DFT results

[r2SCAN+rVV10] PbSnO3 (R-3): effective hole mass mh* along the direction of largest mass = 1.76 m_e, vertical energy spacing from the valence band edge to the next band below = 0.84 eV, closest approach in energy of the next band to the lowest conduction band in the vicinity of the CBM = 0.76 eV, smallest separation ΔE_min to the next band for near-edge hole states = 0.51 eV
[r2SCAN+rVV10] tetragonal RbInCl2F2 (P4/mmm, no. 123): effective hole mass mh* along the direction of largest mass = 2.64 m_e, vertical energy spacing from the valence band edge to the next band below = 0.51 eV, closest approach in energy of the next band to the lowest conduction band in the vicinity of the CBM = 2.94 eV, smallest separation ΔE_min to the next band for near-edge hole states = 0.25 eV, magnitude of the exchange splitting of the conduction band edge = 0.00 eV, energy separation between the VBM and the opposite-spin valence band edge = 0.00 eV
[r2SCAN meta-GGA] triclinic TlSbF8 (P-1, no. 2) (remark: or more): effective hole mass mh* along the direction of largest mass = 50 m_e
[r2SCAN+rVV10] orthorhombic lithium indium oxide (LiInO2) (Pna21, no. 33): effective hole mass mh* along the direction of largest mass = 3.59 m_e, vertical energy spacing from the valence band edge to the next band below = 0.04 eV, closest approach in energy of the next band to the lowest conduction band in the vicinity of the CBM = 2.90 eV, smallest separation ΔE_min to the next band for near-edge hole states = 0.00 eV, magnitude of the exchange splitting of the conduction band edge = 0.00 eV, energy separation between the VBM and the opposite-spin valence band edge = 0.00 eV
[r2SCAN meta-GGA] Na2ZrBr6 (R-3): effective hole mass mh* along the direction of largest mass = 2.65 m_e, vertical energy spacing from the valence band edge to the next band below = 0.29 eV, closest approach in energy of the next band to the lowest conduction band in the vicinity of the CBM = 0.00 eV, smallest separation ΔE_min to the next band for near-edge hole states = 0.15 eV, magnitude of the exchange splitting of the conduction band edge = 0.00 eV, energy separation between the VBM and the opposite-spin valence band edge = 0.00 eV
[r2SCAN+rVV10] rhombohedral PbPo(BO3)2 (R-3, no. 148): effective hole mass mh* along the direction of largest mass = 1.06 m_e, vertical energy spacing from the valence band edge to the next band below = 2.10 eV, closest approach in energy of the next band to the lowest conduction band in the vicinity of the CBM = 0.67 eV, smallest separation ΔE_min to the next band for near-edge hole states = 1.97 eV
[r2SCAN+rVV10] tetragonal calcium mercury fluoride (CaHg2F6) (I4/mmm, no. 139): effective hole mass mh* along the direction of largest mass = 8.86 m_e, vertical energy spacing from the valence band edge to the next band below = 0.00 eV, closest approach in energy of the next band to the lowest conduction band in the vicinity of the CBM = 2.41 eV, smallest separation ΔE_min to the next band for near-edge hole states = 0.00 eV
[r2SCAN+rVV10] monoclinic Pb3Cu2Si2S8 (C2, no. 5): effective hole mass mh* along the direction of largest mass = 10.44 m_e, vertical energy spacing from the valence band edge to the next band below = 0.12 eV, closest approach in energy of the next band to the lowest conduction band in the vicinity of the CBM = 0.41 eV, smallest separation ΔE_min to the next band for near-edge hole states = 0.02 eV, magnitude of the exchange splitting of the conduction band edge = 0.00 eV, energy separation between the VBM and the opposite-spin valence band edge = 0.00 eV
[r2SCAN+rVV10] rhombohedral Pb2CdTeO6 (R-3, no. 148): effective hole mass mh* along the direction of largest mass = 1.61 m_e, vertical energy spacing from the valence band edge to the next band below = 0.27 eV, closest approach in energy of the next band to the lowest conduction band in the vicinity of the CBM = 3.07 eV, smallest separation ΔE_min to the next band for near-edge hole states = 0.00 eV
[r2SCAN+rVV10] cubic Tl2TeCl6 (Fm-3m, no. 225): effective hole mass mh* along the direction of largest mass = 2.85 m_e, vertical energy spacing from the valence band edge to the next band below = 1.08 eV, closest approach in energy of the next band to the lowest conduction band in the vicinity of the CBM = 0.97 eV, smallest separation ΔE_min to the next band for near-edge hole states = 0.99 eV
[r2SCAN+rVV10] tetragonal lithium thallium indium chloride (LiTl2InCl6) (I4/m, no. 87): effective hole mass mh* along the direction of largest mass = 2.40 m_e, vertical energy spacing from the valence band edge to the next band below = 0.19 eV, closest approach in energy of the next band to the lowest conduction band in the vicinity of the CBM = 2.86 eV, smallest separation ΔE_min to the next band for near-edge hole states = 0.00 eV
[r2SCAN+rVV10] orthorhombic zinc beryllium oxide (ZnBeO2) (Pna21, no. 33): effective hole mass mh* along the direction of largest mass = 3.76 m_e, vertical energy spacing from the valence band edge to the next band below = 0.05 eV, closest approach in energy of the next band to the lowest conduction band in the vicinity of the CBM = 3.40 eV, smallest separation ΔE_min to the next band for near-edge hole states = 0.00 eV, magnitude of the exchange splitting of the conduction band edge = 0.00 eV, energy separation between the VBM and the opposite-spin valence band edge = 0.00 eV
[r2SCAN meta-GGA] rhombohedral Na2TeBr6 (R-3, no. 148): effective hole mass mh* along the direction of largest mass = 8.22 m_e, vertical energy spacing from the valence band edge to the next band below = 0.64 eV, closest approach in energy of the next band to the lowest conduction band in the vicinity of the CBM = 0.04 eV, smallest separation ΔE_min to the next band for near-edge hole states = 0.37 eV, magnitude of the exchange splitting of the conduction band edge = 0.00 eV, energy separation between the VBM and the opposite-spin valence band edge = 0.00 eV
[r2SCAN+rVV10] alpha-Ga2O3: effective hole mass mh* along the direction of largest mass = 1.98 m_e, vertical energy spacing from the valence band edge to the next band below = 0.22 eV, closest approach in energy of the next band to the lowest conduction band in the vicinity of the CBM = 3.89 eV, smallest separation ΔE_min to the next band for near-edge hole states = 0.06 eV
[r2SCAN+rVV10] rhombohedral GaSnO3Cl (R-3, no. 148): effective hole mass mh* along the direction of largest mass = 28.86 m_e, vertical energy spacing from the valence band edge to the next band below = 0.16 eV, closest approach in energy of the next band to the lowest conduction band in the vicinity of the CBM = 2.55 eV, smallest separation ΔE_min to the next band for near-edge hole states = 0.00 eV
[r2SCAN+rVV10] YInF6 (Amm2): effective hole mass mh* along the direction of largest mass = 11.51 m_e, vertical energy spacing from the valence band edge to the next band below = 0.51 eV, closest approach in energy of the next band to the lowest conduction band in the vicinity of the CBM = 4.04 eV, smallest separation ΔE_min to the next band for near-edge hole states = 0.05 eV, magnitude of the exchange splitting of the conduction band edge = 0.00 eV, energy separation between the VBM and the opposite-spin valence band edge = 0.00 eV
[r2SCAN meta-GGA] rhombohedral thallium tin fluoride (TlSnF3) (R3c, no. 161): effective hole mass mh* along the direction of largest mass = 3.71 m_e, vertical energy spacing from the valence band edge to the next band below = 0.48 eV, closest approach in energy of the next band to the lowest conduction band in the vicinity of the CBM = 0.67 eV, smallest separation ΔE_min to the next band for near-edge hole states = 0.40 eV, magnitude of the exchange splitting of the conduction band edge = 0.00 eV, energy separation between the VBM and the opposite-spin valence band edge = 0.00 eV
[r2SCAN+rVV10] trigonal PbCu2GeS4 (P3121, no. 152): effective hole mass mh* along the direction of largest mass = 8.10 m_e, vertical energy spacing from the valence band edge to the next band below = 0.10 eV, closest approach in energy of the next band to the lowest conduction band in the vicinity of the CBM = 0.00 eV, smallest separation ΔE_min to the next band for near-edge hole states = 0.00 eV, magnitude of the exchange splitting of the conduction band edge = 0.00 eV, energy separation between the VBM and the opposite-spin valence band edge = 0.00 eV
[r2SCAN+rVV10] TeClF5 (P1): effective hole mass mh* along the direction of largest mass = 40.34 m_e, vertical energy spacing from the valence band edge to the next band below = 0.14 eV, closest approach in energy of the next band to the lowest conduction band in the vicinity of the CBM = 4.95 eV, smallest separation ΔE_min to the next band for near-edge hole states = 0.01 eV
[r2SCAN+rVV10] TiSnO4 (Cmmm): effective hole mass mh* along the direction of largest mass = 2.08 m_e, vertical energy spacing from the valence band edge to the next band below = 0.70 eV, closest approach in energy of the next band to the lowest conduction band in the vicinity of the CBM = 1.02 eV, smallest separation ΔE_min to the next band for near-edge hole states = 0.54 eV
[r2SCAN+rVV10] ilmenite MgTiO3: effective hole mass mh* along the direction of largest mass = 4.84 m_e, vertical energy spacing from the valence band edge to the next band below = 0.28 eV, closest approach in energy of the next band to the lowest conduction band in the vicinity of the CBM = 0.02 eV, smallest separation ΔE_min to the next band for near-edge hole states = 0.00 eV
[r2SCAN+rVV10] trigonal CdAs2O6 (P-31m, no. 162): effective hole mass mh* along the direction of largest mass = 1.79 m_e, vertical energy spacing from the valence band edge to the next band below = 0.19 eV, closest approach in energy of the next band to the lowest conduction band in the vicinity of the CBM = 2.86 eV, smallest separation ΔE_min to the next band for near-edge hole states = 0.00 eV
[r2SCAN+rVV10] Sn2OIF (Cmme): effective hole mass mh* along the direction of largest mass = 2.00 m_e, vertical energy spacing from the valence band edge to the next band below = 0.16 eV, closest approach in energy of the next band to the lowest conduction band in the vicinity of the CBM = 0.02 eV, smallest separation ΔE_min to the next band for near-edge hole states = 0.00 eV
[r2SCAN meta-GGA] orthorhombic thallium bismuth fluoride (TlBiF8) (Cmmm, no. 65) (remark: or more): effective hole mass mh* along the direction of largest mass = 50 m_e
[r2SCAN meta-GGA] CaWO4 (I41/a): effective hole mass mh* along the direction of largest mass = 19.92 m_e, vertical energy spacing from the valence band edge to the next band below = 0.00 eV, closest approach in energy of the next band to the lowest conduction band in the vicinity of the CBM = 0.16 eV, smallest separation ΔE_min to the next band for near-edge hole states = 0.00 eV
[r2SCAN+rVV10] cristobalite-type BAsO4 (I-4, no. 82): effective hole mass mh* along the direction of largest mass = 3.39 m_e, vertical energy spacing from the valence band edge to the next band below = 0.30 eV, closest approach in energy of the next band to the lowest conduction band in the vicinity of the CBM = 2.93 eV, smallest separation ΔE_min to the next band for near-edge hole states = 0.00 eV
[r2SCAN+rVV10] TiGeSi2O8 (P-4m2): effective hole mass mh* along the direction of largest mass = 5.37 m_e, vertical energy spacing from the valence band edge to the next band below = 0.21 eV, closest approach in energy of the next band to the lowest conduction band in the vicinity of the CBM = 0.49 eV, smallest separation ΔE_min to the next band for near-edge hole states = 0.00 eV
[r2SCAN+rVV10] monoclinic InGaO2Cl2 (P2/c, no. 13): effective hole mass mh* along the direction of largest mass = 13.47 m_e, vertical energy spacing from the valence band edge to the next band below = 0.00 eV, closest approach in energy of the next band to the lowest conduction band in the vicinity of the CBM = 1.97 eV, smallest separation ΔE_min to the next band for near-edge hole states = 0.00 eV
[r2SCAN meta-GGA] monoclinic IF5 (Cm, no. 8): effective hole mass mh* along the direction of largest mass = 17.4 m_e, vertical energy spacing from the valence band edge to the next band below = 1.09 eV, closest approach in energy of the next band to the lowest conduction band in the vicinity of the CBM = 0.69 eV, smallest separation ΔE_min to the next band for near-edge hole states = 0.93 eV
[r2SCAN+rVV10] triclinic beryllium gallium aluminum iodide (Be3Ga7AlI16) (P1, no. 1): effective hole mass mh* along the direction of largest mass = 17.19 m_e, closest approach in energy of the next band to the lowest conduction band in the vicinity of the CBM = 0.06 eV, smallest separation ΔE_min to the next band for near-edge hole states = 0.13 eV
[r2SCAN+rVV10] orthorhombic PbCu2SiS4 (Pmn21, no. 31): effective hole mass mh* along the direction of largest mass = 1.26 m_e, vertical energy spacing from the valence band edge to the next band below = 0.00 eV, closest approach in energy of the next band to the lowest conduction band in the vicinity of the CBM = 0.00 eV, smallest separation ΔE_min to the next band for near-edge hole states = 0.00 eV, magnitude of the exchange splitting of the conduction band edge = 0.00 eV, energy separation between the VBM and the opposite-spin valence band edge = 0.00 eV